First-principles data

When a native C interstitial in β-SiC (spin magnetic moments of 1 and 2 μB in charge states +1 and 0, respectively) is calculated with DD-r2SCAN (remark: a lower electronic state was found; the spin is unsure; such values missed their lab check), the Franck–Condon relaxation energy in charge state +1 after a vertical transition from charge state 0 is 0.55 eV, the dimensionless Huang–Rhys coupling constant S for the defect relaxing in charge state +1 from its charge 0 geometry is 7.9, the effective phonon energy ħΩ in charge state +1, along the +1/0 configuration coordinate is 64 meV, the Franck–Condon relaxation energy in charge state 0 after a vertical transition from charge state +1 is 0.56 eV, the dimensionless Huang–Rhys coupling constant S for the defect relaxing in charge state 0 from its charge +1 geometry is 8.0 and the effective phonon energy ħΩ in charge state 0, along the +1/0 configuration coordinate is 65 meV. We ran HSE on a Cd atom occupying a Ga lattice site complexed with a Ca atom occupying a Ga lattice site in wurtzite GaN (P6₃mc, No. 186) (spin magnetic moments of 1 and 0 μB in charge states +1 and 0, respectively) (remark: the spin is unsure; may be a broken-symmetry spin state; from an extrapolated curve; such values missed their lab check) and found that its Franck–Condon relaxation energy in charge state +1 after a vertical transition from charge state 0 is 0.28 eV and its dimensionless Huang–Rhys coupling constant S for the defect relaxing in charge state +1 from its charge 0 geometry is 6.2. We ran DD-r2SCAN on a Ti atom occupying a Si lattice site in Si₂N₂O (Cmc2₁, No. 36) (spin magnetic moments of 0 and 1 μB in charge states 0 and -1, respectively) (remark: such values missed their lab check) and found that its Franck–Condon relaxation energy in charge state 0 after a vertical transition from charge state -1 is 1.05 eV, its dimensionless Huang–Rhys coupling constant S for the defect relaxing in charge state 0 from its charge -1 geometry is 18, its effective phonon energy ħΩ in charge state 0, along the 0/-1 configuration coordinate is 50 meV, its Franck–Condon relaxation energy in charge state -1 after a vertical transition from charge state 0 is 1.03 eV, its dimensionless Huang–Rhys coupling constant S for the defect relaxing in charge state -1 from its charge 0 geometry is 19 and its effective phonon energy ħΩ in charge state -1, along the 0/-1 configuration coordinate is 47 meV. When a S atom occupying an O lattice site in HfZrO₄ (Pc, No. 7) (O site, CN = 1 Hf + 2 Zr, ⟨d⟩ = 2.11 Å, M = 0 μB (q = 0) and 1 μB (q = -1), metastable geometry for q = 0) is calculated with r²SCAN (remark: from an extrapolated curve; such values missed their lab check), the Franck–Condon relaxation energy in charge state -1 after a vertical transition from charge state 0 is 0.49 eV and the dimensionless Huang–Rhys coupling constant S for the defect relaxing in charge state -1 from its charge 0 geometry is 11. When Sc on Y's site in cubic Y2O3 (Ia-3) (on the Y site with 6 O neighbours at a mean 2.28 Å, net spin 0 μB at charge 0 and 1 μB at charge -1) is calculated with r²SCAN (remark: such values missed their lab check), the Franck–Condon relaxation energy in charge state 0 after a vertical transition from charge state -1 is 1.27 eV, the dimensionless Huang–Rhys coupling constant S for the defect relaxing in charge state 0 from its charge -1 geometry is 34, the effective phonon energy ħΩ in charge state 0, along the 0/-1 configuration coordinate is 33 meV and the effective phonon energy ħΩ in charge state -1, along the 0/-1 configuration coordinate is 31 meV. When O on Si's site in diamond cubic Si (Fd-3m) (net spin 1 μB at charge +1 and 0 μB at charge 0) is calculated with DD-r2SCAN (remark: it has rearranged away from the named sites; a lower electronic state was found; from an extrapolated curve; such values missed their lab check), the Franck–Condon relaxation energy in charge state +1 after a vertical transition from charge state 0 is 0.51 eV and the dimensionless Huang–Rhys coupling constant S for the defect relaxing in charge state +1 from its charge 0 geometry is 31. We ran DD-r2SCAN on a Si atom occupying a Ga lattice site complexed with a Li atom occupying a Zn lattice site in InGaZnO₄ (P2/m, No. 10) (no cation disorder, net spin moment per supercell 1 μB in charge state +1 and 0 μB in charge state 0) (remark: from an extrapolated curve; such values missed their lab check) and found that its Franck–Condon relaxation energy in charge state +1 after a vertical transition from charge state 0 is 1.46 eV and its dimensionless Huang–Rhys coupling constant S for the defect relaxing in charge state +1 from its charge 0 geometry is 50. We ran HSE on Ni in an interstitial position in sapphire (Al₂O₃) (spin magnetic moments of 1 and 0 μB in charge states -1 and -2, respectively) (remark: one charge is never the lowest (negative U); such values missed their lab check) and found that its Franck–Condon relaxation energy in charge state -1 after a vertical transition from charge state -2 is 1.82 eV. We ran HISS on an O monovacancy complexed with a Li atom occupying a Ga lattice site in beta-Ga₂O₃ (C2/m, No. 12) (Ga site with 4 O neighbours at a mean 1.84 Å and O site with 3 Ga neighbours at a mean 1.91 Å, magnetic moment 2 μ_B at q = +2 and 1 μ_B at q = +1) (remark: such values missed their lab check) and found that its Franck–Condon relaxation energy in charge state +2 after a vertical transition from charge state +1 is 1.38 eV, its dimensionless Huang–Rhys coupling constant S for the defect relaxing in charge state +2 from its charge +1 geometry is 35, its effective phonon energy ħΩ in charge state +2, along the +2/+1 configuration coordinate is 35 meV, its Franck–Condon relaxation energy in charge state +1 after a vertical transition from charge state +2 is 1.52 eV, its dimensionless Huang–Rhys coupling constant S for the defect relaxing in charge state +1 from its charge +2 geometry is 34 and its effective phonon energy ħΩ in charge state +1, along the +2/+1 configuration coordinate is 40 meV. We ran HSE on a substitutional Se dopant in diamond (C) (spin magnetic moments of 0 and 1 μB in charge states +2 and +1, respectively) (remark: such values missed their lab check) and found that its Franck–Condon relaxation energy in charge state +2 after a vertical transition from charge state +1 is 0.65 eV, its dimensionless Huang–Rhys coupling constant S for the defect relaxing in charge state +2 from its charge +1 geometry is 14, its effective phonon energy ħΩ in charge state +2, along the +2/+1 configuration coordinate is 48 meV, its Franck–Condon relaxation energy in charge state +1 after a vertical transition from charge state +2 is 0.52 eV, its dimensionless Huang–Rhys coupling constant S for the defect relaxing in charge state +1 from its charge +2 geometry is 11 and its effective phonon energy ħΩ in charge state +1, along the +2/+1 configuration coordinate is 48 meV. When a Ta atom occupying a Zr lattice site in m-ZrO₂ (spin magnetic moments of 0 and 1 μB in charge states +1 and 0, respectively) is calculated with HISS (remark: such values missed their lab check), the Franck–Condon relaxation energy in charge state +1 after a vertical transition from charge state 0 is 0.95 eV, the dimensionless Huang–Rhys coupling constant S for the defect relaxing in charge state +1 from its charge 0 geometry is 14, the effective phonon energy ħΩ in charge state +1, along the +1/0 configuration coordinate is 64 meV, the Franck–Condon relaxation energy in charge state 0 after a vertical transition from charge state +1 is 0.91 eV, the dimensionless Huang–Rhys coupling constant S for the defect relaxing in charge state 0 from its charge +1 geometry is 14 and the effective phonon energy ħΩ in charge state 0, along the +1/0 configuration coordinate is 61 meV. We ran r²SCAN on interstitial O next to interstitial O in beta-Si3N4 (P63/m) (net spin 0 μB at charge 0 and 1 μB at charge -1, in a metastable form at charge 0) (remark: from an extrapolated curve; such values missed their lab check) and found that its Franck–Condon relaxation energy in charge state 0 after a vertical transition from charge state -1 is 0.98 eV and its dimensionless Huang–Rhys coupling constant S for the defect relaxing in charge state 0 from its charge -1 geometry is 19. When a vacancy of Mg in MgO (Fm-3m) (net spin 3 μB at charge +1 and 2 μB at charge 0) is calculated with HISS (remark: such values missed their lab check), the Franck–Condon relaxation energy in charge state +1 after a vertical transition from charge state 0 is 1.22 eV, the dimensionless Huang–Rhys coupling constant S for the defect relaxing in charge state +1 from its charge 0 geometry is 19, the effective phonon energy ħΩ in charge state +1, along the +1/0 configuration coordinate is 56 meV, the Franck–Condon relaxation energy in charge state 0 after a vertical transition from charge state +1 is 1.41 eV, the dimensionless Huang–Rhys coupling constant S for the defect relaxing in charge state 0 from its charge +1 geometry is 21 and the effective phonon energy ħΩ in charge state 0, along the +1/0 configuration coordinate is 62 meV. We ran HISS on Re on In's site in bixbyite In2O3 (Ia-3) (on the In site with 6 O neighbours at a mean 2.19 Å, net spin 0 μB at charge +4 and 1 μB at charge +3) (remark: such values missed their lab check) and found that its Franck–Condon relaxation energy in charge state +4 after a vertical transition from charge state +3 is 0.89 eV, its dimensionless Huang–Rhys coupling constant S for the defect relaxing in charge state +4 from its charge +3 geometry is 19, its effective phonon energy ħΩ in charge state +4, along the +4/+3 configuration coordinate is 42 meV, its Franck–Condon relaxation energy in charge state +3 after a vertical transition from charge state +4 is 0.91 eV, its dimensionless Huang–Rhys coupling constant S for the defect relaxing in charge state +3 from its charge +4 geometry is 20 and its effective phonon energy ħΩ in charge state +3, along the +4/+3 configuration coordinate is 41 meV. We ran HISS on a B-on-N antisite in h-BN (P6₃/mmc, No. 194) (spin magnetic moments of 1 and 0 μB in charge states -1 and -2, respectively) (remark: such values missed their lab check) and found that its Franck–Condon relaxation energy in charge state -1 after a vertical transition from charge state -2 is 1.39 eV and its Franck–Condon relaxation energy in charge state -2 after a vertical transition from charge state -1 is 0.90 eV. We ran r²SCAN on a Cl atom occupying an As lattice site in cubic GaAs (spin magnetic moments of 0 and 1 μB in charge states +2 and +1, respectively) (remark: one charge is never the lowest (negative U); one charge would lose its carrier to a band; such values missed their lab check) and found that its Franck–Condon relaxation energy in charge state +2 after a vertical transition from charge state +1 is 0.45 eV, its dimensionless Huang–Rhys coupling constant S for the defect relaxing in charge state +2 from its charge +1 geometry is 30, its effective phonon energy ħΩ in charge state +2, along the +2/+1 configuration coordinate is 15 meV, its effective phonon energy ħΩ in charge state +1, along the +2/+1 configuration coordinate is 11 meV and its photoluminescence linewidth at 0 K for recombination of a valence-band hole with the defect in charge state +1 is 0.21 eV. We ran HISS on H in an interstitial position complexed with a F atom occupying an O lattice site in low quartz (SiO₂) (N↑ − N↓ equivalent to 0 μB at q = +2 and 1 μB at q = +1, higher-lying local minimum at q = +1) (remark: one charge is never the lowest (negative U); the pair isn't bound at some charges; from an extrapolated curve; such values missed their lab check) and found that its Franck–Condon relaxation energy in charge state +1 after a vertical transition from charge state +2 is 2.40 eV. When vanadium (V, which isn't a vacancy) on Ga's site in zinc-blende GaP (F-43m) (net spin 2 μB at charge 0 and 3 μB at charge -1) is calculated with r²SCAN (remark: such values missed their lab check), the Franck–Condon relaxation energy in charge state 0 after a vertical transition from charge state -1 is 0.17 eV, the dimensionless Huang–Rhys coupling constant S for the defect relaxing in charge state 0 from its charge -1 geometry is 8.9, the effective phonon energy ħΩ in charge state 0, along the 0/-1 configuration coordinate is 18 meV, the Franck–Condon relaxation energy in charge state -1 after a vertical transition from charge state 0 is 0.16 eV, the dimensionless Huang–Rhys coupling constant S for the defect relaxing in charge state -1 from its charge 0 geometry is 8.4 and the effective phonon energy ħΩ in charge state -1, along the 0/-1 configuration coordinate is 18 meV. When an Ir atom occupying a Ti lattice site in antiferrodistortive SrTiO₃ (spin magnetic moments of 1 and 0 μB in charge states 0 and -1, respectively) is calculated with DD-r2SCAN (remark: depends on the cell's size; may include a distortion of the host itself; such values missed their lab check), the Franck–Condon relaxation energy in charge state 0 after a vertical transition from charge state -1 is 0.80 eV, the dimensionless Huang–Rhys coupling constant S for the defect relaxing in charge state 0 from its charge -1 geometry is 14, the effective phonon energy ħΩ in charge state 0, along the 0/-1 configuration coordinate is 46 meV, the Franck–Condon relaxation energy in charge state -1 after a vertical transition from charge state 0 is 0.80 eV, the dimensionless Huang–Rhys coupling constant S for the defect relaxing in charge state -1 from its charge 0 geometry is 14 and the effective phonon energy ħΩ in charge state -1, along the 0/-1 configuration coordinate is 47 meV. We ran DD-r2SCAN on a vanadium atom occupying a La lattice site in A-type La₂O₃ (spin magnetic moments of 1 and 0 μB in charge states +3 and +2, respectively) (remark: such values missed their lab check) and found that its Franck–Condon relaxation energy in charge state +3 after a vertical transition from charge state +2 is 1.09 eV, its dimensionless Huang–Rhys coupling constant S for the defect relaxing in charge state +3 from its charge +2 geometry is 39, its effective phonon energy ħΩ in charge state +3, along the +3/+2 configuration coordinate is 23 meV, its Franck–Condon relaxation energy in charge state +2 after a vertical transition from charge state +3 is 1.20 eV, its dimensionless Huang–Rhys coupling constant S for the defect relaxing in charge state +2 from its charge +3 geometry is 41 and its effective phonon energy ħΩ in charge state +2, along the +3/+2 configuration coordinate is 25 meV. We ran HSE on a Cr atom occupying a Zn lattice site in zincite (ZnO) (spin magnetic moments of 2 and 3 μB in charge states +2 and +1, respectively) (remark: such values missed their lab check) and found that its Franck–Condon relaxation energy in charge state +2 after a vertical transition from charge state +1 is 1.24 eV, its dimensionless Huang–Rhys coupling constant S for the defect relaxing in charge state +2 from its charge +1 geometry is 26, its effective phonon energy ħΩ in charge state +2, along the +2/+1 configuration coordinate is 44 meV and its effective phonon energy ħΩ in charge state +1, along the +2/+1 configuration coordinate is 42 meV. We ran HSE on Sc on Zn's site in zinc-blende ZnS (F-43m) (net spin 0 μB at charge +1 and 1 μB at charge 0) (remark: such values missed their lab check) and found that its Franck–Condon relaxation energy in charge state +1 after a vertical transition from charge state 0 is 0.35 eV, its dimensionless Huang–Rhys coupling constant S for the defect relaxing in charge state +1 from its charge 0 geometry is 11, its effective phonon energy ħΩ in charge state +1, along the +1/0 configuration coordinate is 29 meV, its Franck–Condon relaxation energy in charge state 0 after a vertical transition from charge state +1 is 0.34 eV, its dimensionless Huang–Rhys coupling constant S for the defect relaxing in charge state 0 from its charge +1 geometry is 11 and its effective phonon energy ħΩ in charge state 0, along the +1/0 configuration coordinate is 29 meV. When a Co atom occupying an Al lattice site in wurtzite AlN (P6₃mc, No. 186) (spin magnetic moments of 5 and 4 μB in charge states +1 and 0, respectively) is calculated with HISS (remark: such values missed their lab check), the Franck–Condon relaxation energy in charge state +1 after a vertical transition from charge state 0 is 0.54 eV, the dimensionless Huang–Rhys coupling constant S for the defect relaxing in charge state +1 from its charge 0 geometry is 6.2, the effective phonon energy ħΩ in charge state +1, along the +1/0 configuration coordinate is 77 meV, the Franck–Condon relaxation energy in charge state 0 after a vertical transition from charge state +1 is 0.58 eV, the dimensionless Huang–Rhys coupling constant S for the defect relaxing in charge state 0 from its charge +1 geometry is 6.4 and the effective phonon energy ħΩ in charge state 0, along the +1/0 configuration coordinate is 80 meV. We ran HSE on C on Ge's site next to N on Ge's site in diamond-cubic Ge (Fd-3m) (net spin 0 μB at charge -1 and 1 μB at charge -2, in a metastable form at charge -1) (remark: it has rearranged away from the named sites; one charge is never the lowest (negative U); depends on the cell's size; such values missed their lab check) and found that its Franck–Condon relaxation energy in charge state -1 after a vertical transition from charge state -2 is 0.08 eV, its dimensionless Huang–Rhys coupling constant S for the defect relaxing in charge state -1 from its charge -2 geometry is 8.1, its effective phonon energy ħΩ in charge state -1, along the -1/-2 configuration coordinate is 10 meV, its Franck–Condon relaxation energy in charge state -2 after a vertical transition from charge state -1 is 0.10 eV, its dimensionless Huang–Rhys coupling constant S for the defect relaxing in charge state -2 from its charge -1 geometry is 10 and its effective phonon energy ħΩ in charge state -2, along the -1/-2 configuration coordinate is 10 meV.